Computed values

compound  symmetry  theory  result
CaYMgIn intermetallic  F-43m  r²SCAN  volume-normalised absorption cross-section of a small spherical particle in water over 400–700 nm 17 μm²/μm³; volume-normalised absorption cross-section of a small spherical particle in water over 700–1350 nm 6.6 μm²/μm³
Nd$_{3}$Os intermetallic  Pnma  r²SCAN  average atomic basin volume of neodymium from Bader analysis 27.5 Å³; average atomic basin volume of osmium from Bader analysis 35.8 Å³